Computed values

compound; space group; functional; work function Φ [eV]
LiPdSb(0001) surface; P63/mmc, No. 194; DFT (r2SCAN); 3.55